First-principles data

[HSE06+D3(BJ)] InSb4Te7 [P-3m1]: calculated electronic band gap = 0.00 eV
[PBEsol+DMFT] B4Mn [Immm], (001) biaxial strain, ε_∥ = +1.5%, ε_⊥ = 0: calculated electronic band gap = 0.00 eV
[LDA] AlB2-type B2Nb, +3.6% biaxial strain parallel to (10-10): calculated electronic band gap = 0.00 eV [experiment: unstrained B2Nb (AlB2 type, P6/mmm): band gap 0 eV (a metal, no gap)]
[r2SCAN] ilmenite-type O3TiZn [R-3], ordered, space group R-3, 25% unlike pairs: calculated electronic band gap = 3.46 eV [experiment: O3TiZn (R-3): band gap 3.1 eV]
[HSE06] Pb3Se4 [C2/m], on the lattice of Sn3Se4: calculated electronic band gap = 0.00 eV
[MS-B86bl] AuCNb2 [P63/mmc], +3% biaxial strain parallel to (11-20): calculated electronic band gap = 0.00 eV
[mBJ] AgAlGaLiS4 [I-4]: calculated electronic band gap = 3.35 eV
[HSE06] Ca2O8Si3 [C2/m]: calculated electronic band gap = 6.32 eV
[rVV10] C5H14ClN3 [P21/c], at 4 GPa: calculated electronic band gap = 4.18 eV
[HSE06] Ag2HgS2SnTe2 [Aem2]: calculated electronic band gap = 0.76 eV
[rVV10] S4VW [C2/m]: calculated electronic band gap = 0.00 eV
[PBEsol+SOC] Ir3Ru [Pm-3m]: calculated electronic band gap = 0.00 eV